Calculated properties

With r²SCAN-D4/SMD//B3LYP-D4, we obtain for silicon nitride Si-N scission by OH⁻ with N(CH$_{3}$)$_{4}$⁺ (aqueous, cluster model Si(NH$_{2}$)(OH)$_{2}$-NH$_{2}$) (1 M pre-complexed etchant, +3 explicit H2O, associative route) (remark: this method missed its lab check; the change with temperature is unreliable; ωB97M-V's Si-N barriers are far below those from measured etch rates) a log10 of the Eyring rate constant per bond (s⁻¹) at 80 °C and 1 M preassociated etchant of 4.1.
Calculations on an O atom (bonded to 3 In and 1 Zn; 3.46 Å from the defect) at an O vacancy (charge 0; the missing O was bonded to 2 In, 1 Ga and 1 Zn; nearest metals Ga at 1.5 Å, In at 2.1 Å, In at 2.6 Å, Zn at 2.9 Å and Zn at 3.0 Å) in amorphous indium gallium zinc oxide with an atomic ratio of In:Ga:Zn = 3:2:1 with HSE06 on r²SCAN geometries (remark: such values missed their lab check; a learned potential made the glass) yield a ¹⁷O quadrupolar coupling constant C_Q of 2.35 MHz.
With G0W0@ωB97X-D3(BJ)//ωB97X-D3(BJ), we obtain for gaseous ReO2(NMe2) (name: (dimethylamido)dioxorhenium) (remark: not checked against measurements) a binding energy of the occupied level numbered 1 from the HOMO, degenerate sets counted once of 8.3 eV, a binding energy of the occupied level numbered 2 from the HOMO, degenerate sets counted once of 10.6 eV, a binding energy of the occupied level numbered 3 from the HOMO, degenerate sets counted once of 11.3 eV, a binding energy of the occupied level numbered 4 from the HOMO, degenerate sets counted once of 11.7 eV, a binding energy of the occupied level numbered 5 from the HOMO, degenerate sets counted once of 12.5 eV and a binding energy of the occupied level numbered 6 from the HOMO, degenerate sets counted once of 13.3 eV.
With DFT-r2SCAN, we obtain for Al at the Σ5 (310)[001] symmetric tilt boundary in body-centred cubic W (solute coverage 1.26 atoms/nm²) (remark: this method missed its lab check) a segregation energy at the most favorable segregation site, referenced to the lowest-energy bulk W site (negative means segregation is favorable) of -0.42 eV.
Calculations on an O atom (bonded to 1 In and 3 Ga at 1.92 to 2.27 Å) in amorphous In-Ga oxide (In:Ga = 1:5) (defect-free, quenched sample 7) with LAK on r²SCAN geometries (remark: such values missed their lab check; a learned potential made the glass) yield a ¹⁷O quadrupolar coupling constant C_Q of -1.76 MHz.
With LAK ΔSCF on r²SCAN geometries, we obtain for an O atom (neighbours Ga at 1.84 Å (which has 4 O), Ga at 1.85 Å (5 O), Zn at 2.09 Å (4 O)) in amorphous Ga-Zn oxide (Ga:Zn = 2:1) (defect-free, quenched sample 4) (remark: not checked against measurements; a learned potential made the glass) a XPS chemical shift ΔE$_{b}$ of the O 1s level relative to its mean in the defect-free film of -0.23 eV.
With LAK with a full core hole on r²SCAN geometries, we obtain for a hydroxyl's O at interstitial H (charge +1) in amorphous indium gallium zinc oxide with an atomic ratio of In:Ga:Zn = 2:1:3 (remark: such values missed their lab check; a learned potential made the glass; some sites include a lasting rearrangement of the glass) a mean of 29 site-resolved O K-edge NEXAFS onsets (threshold of 0.25 Mb, spectra broadened by 1 eV and calibrated to the experimental peak of ZnO) of 533.45 eV, a lowest site-resolved O K-edge NEXAFS onset (29 sites, threshold of 0.25 Mb, spectra broadened by 1 eV and calibrated to the experimental peak of ZnO) of 532.73 eV, a highest O K-edge XAS onset energy among 29 sites (at a cross section of 0.25 Mb, broadened by 1 eV, aligned to the experimental ZnO peak) of 534.18 eV, an O K-edge onset std. dev. (1σ, 29 sites) of 0.34 eV, a mean O K-edge absorption threshold energy over the 8 sites coordinated to 2 In and 1 Zn (defined at 0.25 Mb, 1 eV broadening, energy axis calibrated on the measured ZnO peak) of 533.27 eV and a mean O K-edge NEXAFS onset of the 3 sites having 3 In as bonded neighbours (threshold of 0.25 Mb, spectra broadened by 1 eV and calibrated to the experimental peak of ZnO) of 533.36 eV.
With DFT-r2SCAN, we obtain for ZrO2 (space group P21/c) (baddeleyite structure, axes a < b < c, β = 99°, in tension along [010], other stresses relaxed) a min. Zr-O distance at max. stress (neighbors defined at zero strain) of 2.08 angstrom, a maximum Zr–O bond length at peak stress (bonds as defined in the unstrained crystal) of 2.54 angstrom, a minimum O–O distance at maximum stress among atoms that are neighbors in the unstrained crystal of 2.52 angstrom and a largest separation of initially neighboring oxygen atoms at the highest stress reached of 2.70 angstrom.
With DFT-PBEsol, we obtain for diffusion of the Rh vacancy along the Σ5 (310)[001] symmetric tilt grain boundary in CsCl-type RhAl (remark: not checked against measurements) a defect segregation energy with respect to bulk RhAl (negative = bound) of -0.16 eV.
With DFT-PBEsol, we obtain for adsorbed O* on the (110) facet of ruthenium aluminide (RuAl) (space group Pm$\bar{3}$m) (non-reconstructed (5 4 $\bar{1}$) slab, steps ∥ [1$\bar{1}$1], 10.9 Å terraces, 10.3 Å of step per O atom) (remark: the same calculation in r2SCAN+rVV10 missed its lab check) a step binding energy (most stable step site vs. most stable terrace site, positive if the step is favored) of 0.07 eV, a change in step energy per unit length on moving O from the terrace to the step of -6 meV/Å, a log₁₀ of the step/terrace Boltzmann population ratio per site at 25 °C (lowest-energy site of each, dilute limit) of 1.1, a log₁₀ of the step/terrace Boltzmann population ratio per site at 200 °C (lowest-energy site of each, dilute limit) of 0.7 and a log₁₀ of the step/terrace Boltzmann population ratio per site at 400 °C (lowest-energy site of each, dilute limit) of 0.5.
Calculations on the reaction H2* → 2 H* on Ru(10-15) precovered with 1.8 dmpd per nm² (1.69 nm² cell, dmpd: 2,4-dimethylpentadienyl) with harmonic transition-state theory on r²SCAN+rVV10//rev-vdW-DF2 (remark: the same calculation in rev-vdW-DF2 missed its lab check on clean surfaces' barriers; an adsorbed state may be short-lived; it may split as it lands) yield a log10(k$_{1}$/s⁻¹), forward step, T = 200 °C of 13.0, a log10(k$_{1}$/s⁻¹), forward step, T = 300 °C of 13.1 and a log10(k$_{1}$/s⁻¹), forward step, T = 400 °C of 13.1.
With optB88-vdW on rev-vdW-DF2 geometries, we obtain for an ordered monolayer of the carboxylic acid C12H24O2 (R-COOH → RCOO* + ½ H2, R = undecyl) on bare Ir(111) (5.24 molecules per nm², 1 per cell) (remark: this kind of calculation missed its lab check; such changes were mostly too negative; noisy by about 0.05 eV) a ΔWF upon coating of -2.25 eV.
With HSE06-D3(BJ) on r²SCAN+rVV10 geometries, we obtain for a WSSe homobilayer with atomic sequence Se-W-S-S-W-Se from the bottom, on the sliding pathway from AbA BcB to AbA CaC (out-of-plane pressure of 2 GPa, stacking labeled bottom to top, anions in uppercase) (remark: not checked against measurements) a change in electrostatic potential difference across the slab (vacuum above minus vacuum below) of 176.0 mV and a switchable 2D polarization (half the absolute change in out-of-plane dipole moment per unit area) of 0.779 pC/m.
Calculations on a metal with a share of the trapped electrons at interstitial H (charge -1; with two electrons trapped on metals) in amorphous indium gallium zinc oxide with an atomic ratio of In:Ga:Zn = 3:1:1 with LAK ΔSCF on r²SCAN geometries (remark: not checked against measurements; a learned potential made the glass; without the cell's charged background, about 0.2 eV higher per unit of positive charge; most sites may ionize in a larger cell; some sites aren't minima in HSE06; most sites include a lasting rearrangement of the glass; most sites are probably less stable than at charge +1) yield a mean In 3d core-level binding-energy shift over 38 In sites (relative to the In mean in the defect-free film) of -0.38 eV, a minimum In 3d core-level binding-energy shift over 38 In sites (relative to the In mean in the defect-free film) of -1.00 eV, an In 3d core-level binding energy shift relative to the In average in the defect-free film (maximum over 38 sites where the atom is In) of 0.13 eV, an avg. ΔBE(In 3d) (13 sites bonded to 3 O, vs. mean In BE of the defect-free film) of -0.33 eV, an avg. ΔBE(In 3d) (16 sites bonded to 4 O, vs. mean In BE of the defect-free film) of -0.45 eV and an avg. ΔBE(In 3d) (9 sites bonded to 5 O, vs. mean In BE of the defect-free film) of -0.31 eV.
Calculations on the V_Al–P complex in titanium trialuminide (TiAl$_{3}$) (space group I4/mmm) (energetically preferred site on the aluminum sublattice, phosphorus adjacent to 4 Ti and 8 Al) with r²SCAN+rVV10 on rescaled r²SCAN geometries (remark: not checked against measurements) yield a binding energy E$_{b}$ between the vacancy and the P interstitial (zero-point vibrations omitted, positive if binding is favourable) of 4.55 eV and a P–vacancy binding energy (relative to interstitial P, positive for attraction, with r2SCAN ZPE correction) of 4.56 eV.
With DFT-r2SCAN, we obtain for a Ga atom (bonded to 5 O; 3.16 Å from the defect) at interstitial H (charge -1; as H on metal; nearest metals Zn at 1.6 Å, Zn at 1.7 Å, Ga at 3.2 Å, Ga at 3.2 Å and Ga at 3.5 Å) in Ga-Zn-O in the amorphous phase (Ga:Zn at. ratio 1:1) (remark: not checked against measurements; a learned potential made the glass; usually not the lowest form at this charge; includes a lasting rearrangement of the glass; without the cell's charged background, about 0.2 eV higher per unit of positive charge; with the core hole its sign may differ) a Ga 1s XPS binding energy shift (initial-state approximation) referenced to the mean of all Ga sites in the defect-free film of 0.02 eV and a Ga 1s binding energy shift without final-state effects, relative to the same atom in the absence of the defect of 0.01 eV.
Calculations on a Si dangling bond (backed by two N and one O) near the interface of Si4O5N2 on Si(001) (1.9 Å into the amorphous Si4O5N2 from interface 1, total charge 0, reaction: Si-Cl + H2O → Si-OH + HCl) with HISS (remark: one path at one site in one model; more than one step, with one saddle converged; not checked against measurements) yield an energy barrier from the initial state to the transition state of 1.84 eV and a reverse barrier of 2.24 eV.
Calculations on MoBr$_{3}$* → MoBr$_{2}$* + Br* on the Si-terminated (10$\bar{1}$1) surface of hexagonal MoSi$_{2}$ with harmonic transition-state theory on r²SCAN+rVV10//rev-vdW-DF2 (remark: the same calculation in rev-vdW-DF2 missed its lab check on barriers; the surface itself rearranges) yield a log10(k$_{1}$/s⁻¹), forward step, T = 200 °C of 8.6, a log10(k$_{1}$/s⁻¹), forward step, T = 300 °C of 9.3, a log10(k$_{1}$/s⁻¹), forward step, T = 400 °C of 9.8 and a base-10 logarithm of the per-site reverse rate constant in s⁻¹ at 300 °C and unit coverages of 3.9.
Calculations on near-surface F diffusion into the Si-terminated ZrSi$_{2}$(021) slab (axes c < a < b, 1.6 F atoms/nm², from its most stable site up to 2.58 Å deep to that 2.58 to 5.16 Å deep) with BEEF-vdW + harmonic transition-state theory on rescaled rev-vdW-DF2 geometries and vibrations (remark: not checked against measurements; the saddle leads to a state with a displaced host atom) yield a log10 k (k in s⁻¹) at 200 °C of 4.4, a log10 k (k in s⁻¹) at 300 °C of 5.8 and a log10 k (k in s⁻¹) at 400 °C of 6.9.
Calculations on the gas-phase ligand exchange AlH(CH3)2 + Si(CH3)3(N(CH3)2) → Al(N(CH3)2)(CH3)2 + SiH(CH3)3 with transition-state theory with Eckart tunneling on r²SCAN-D4//ωB97X-D3(BJ) (remark: not checked against measurements; overstated, as the saddle lies below the reactants) yield a log10 rate constant (cm3 molecule-1 s-1, 100 °C, high-P limit) of -14.8, a log10 rate constant (cm3 molecule-1 s-1, 200 °C, high-P limit) of -15.2, a log10 rate constant (cm3 molecule-1 s-1, 300 °C, high-P limit) of -15.4 and a log10 rate constant (cm3 molecule-1 s-1, 400 °C, high-P limit) of -15.5.
With transition-state theory with Eckart tunneling on CCSD(T)//ωB97X-D3(BJ), we obtain for the gas-phase ligand exchange WOF4 + SiH2I2 → WOF3I + SiH2FI (remark: not checked against measurements; its basis overbinds saddles with such heavy atoms, so the barrier is probably too low) a log10 rate constant (cm3 molecule-1 s-1, 100 °C, high-P limit) of -22.0, a log10 rate constant (cm3 molecule-1 s-1, 200 °C, high-P limit) of -20.5, a log10 rate constant (cm3 molecule-1 s-1, 300 °C, high-P limit) of -19.5 and a log10 rate constant (cm3 molecule-1 s-1, 400 °C, high-P limit) of -18.8.
Calculations on the band of the antisymmetric C-H stretch of CH3 bonded to N (the lower in wavenumber of 2 such; 7 modes per cell) at the reacting site before the step O-Mo(NMe2)3* → O-MoH(NMe2)2* + MeN=CH2 (earlier: Mo(NMe2)4 binds at O-H and loses NMe2 as HNMe2) on α-cristobalite SiO$_{2}$(101) surface with 4.9 single silanol groups per nm² (1.6 nm² supercell) with r²SCAN+rVV10 (remark: such values missed their lab check in r2SCAN+rVV10) yield an intensity-weighted band centre (harmonic) of 3018 1/cm, an anharmonic wavenumber estimated from a Morse potential of 2862 1/cm and a harmonic wavenumber after deuteration (H → D) of 2236 1/cm.
Calculations on an In atom (bonded to 5 O at 2.11 to 2.23 Å) in In-Zn-O in the amorphous phase (In:Zn at. ratio 5:1) (non-defective cell, melt-quench realization 6) with LAK on r²SCAN geometries (remark: such values missed their lab check, which had only other elements; a learned potential made the glass) yield a C_Q(¹¹⁵In) of -153 MHz.
Calculations on gaseous GaMe3(thf) (name: trimethyl(tetrahydrofuran)gallium) with r²SCAN-D4//ωB97X-D3(BJ) (remark: not checked against measurements; the ion is at best metastable) yield a vertical detachment energy of the anion (weakly bound fragments) of 0.95 eV.